With rev-vdW-DF2, we obtain for the band of the Ru-C stretch of CH bonded to two C and Ru (one mode per cell) at the reacting site after the step RuCp2 → C10H9Ru* + H* (RuCp2 dissociates at a C-H bond of a ring) on Ir(111) + 1/4 ML O (fcc hollows, 2×2) (1.0 nm² cell) (remark: not checked against measurements; the product may have lower forms) an out-of-plane IR intensity per cell of 12 km/mol.
Calculations on v(O)–Ca(Al) in α-Al2O3 (charge +1) with r2SCAN yield a 2-atom average of the O net atomic charge (Bader) at 2.4 Å from the defect center of -1.63 e, a net atomic charge from Bader analysis for one Al atom 2.5 Å from the center of the defect of 2.48 e, a partial charge q from Bader analysis of one O atom 2.5 Å away from the defect center, the lower in signed value of 2 types there of -1.68 e, an average Bader charge of 2 O atoms 2.5 Å from the defect center (higher-valued of 2 types at that distance) of -1.61 e, a net atomic charge from Bader analysis for one Al atom 2.6 Å from the center of the defect of 2.46 e and a net atomic charge from Bader analysis for one O atom 2.6 Å from the center of the defect of -1.67 e.
Calculations on a C atom (in C2H6Al; bonded to 3 H and Al) of the adsorbed product of the step O-H* + AlMe3 → O-AlMe2* + CH4 on OH-terminated m-HfO2(-111) (terminal OH: 2.3 nm⁻², bridging OH: 2.3 nm⁻²) (coverage 0.76 per nm²) with HSE06 ΔSCF on r2SCAN+rVV10 geometries (remark: not checked against measurements; the product may have lower forms) yield a C 1s core-level shift with respect to C bound to 3 H and Al in gaseous TMA of -1.07 eV.
With HSE06, we obtain for an As dangling bond (backed by one As, one Ga and one In) with added S near the interface of Al2O3 on As-terminated In0.5Ga0.5As(001) (0.9 Å into the In0.5Ga0.5As from interface 1, the upper As-terminated (001) face of In0.5Ga0.5As against Al2O3) (remark: one site in one model; the site was built around H, so may be tight; a lower structure may be missing; the passivant also bonds to other atoms; includes a wider rearrangement of the stack; not checked against measurements) a binding energy of S relative to a free S atom (positive if bound), charge state +1 before and after binding of 3.53 eV.
Calculations on the reaction Si-H + H2 → Si-H + H2 of one molecule with one Si-H bond in Si-rich hydrogenated amorphous silicon nitride (a-SiN:H, 13 at.% H, Si52N56H16 supercell) (at one 1.49 Å bond picked as typical, with the attacked Si bonded to 1 H, 1 N and 2 Si, and the leaving H to 1 Si) with r2SCAN+rVV10 (remark: the glass is a bond-switching model; an exchange, so it measures only a rearrangement of the glass) yield a ZPE-corrected minus uncorrected reaction energy (relative to the free gas and the empty glass, by-product released to the gas phase) of 0.00 eV.
With ωB97X-D3(BJ), we obtain for the transition state of the gas-phase protolysis SiH(CH3)2(OCH3) + CH3OH → SiH(CH3)(OCH3)2 + CH4 (singlet path) a d(Si–C) of the breaking bond of 2.20 Å, a Mayer bond order of the scissile silicon–carbon bond of 0.70, a d(H–O) of the breaking bond of 1.09 Å, a Mayer bond order of the scissile hydrogen–oxygen bond of 0.59, an incipient Si–O bond distance of 1.85 Å and a Mayer bond order of the forming Si-O bond of 0.63.
With r2SCAN, we obtain for an O atom (bonded to 1 In, 1 Ga and 2 Zn; 2.74 Å from the defect) at interstitial H (charge -1; as H on metal; nearest metals Ga at 1.8 Å, In at 1.9 Å, Ga at 3.1 Å, Ga at 3.3 Å and Ga at 3.3 Å) in amorphous In-Ga-Zn-O (In:Ga:Zn = 1:3:2) (remark: not checked against measurements; a learned potential made the glass; usually not the lowest form at this charge; includes a lasting rearrangement of the glass; without the cell's charged background, about 0.2 eV higher per unit of positive charge; with the core hole its sign may differ) an initial-state oxygen 1s core-electron binding energy minus its mean value in the film without defects of 0.33 eV and an initial-state O 1s core-level binding energy shift relative to the same atom in the defect-free structure of -0.16 eV.
With r2SCAN+rVV10, we obtain for the reaction C5H5* + H* → CpH (ligand's removal by adsorbed hydrogen; following CpH → C5H5* + H*) on clean copper (111) surface (0.88 nm² cell) a ZPE correction to the barrier of -0.04 eV and a zero-point energy correction to the reaction energy to the separated products of 0.13 eV.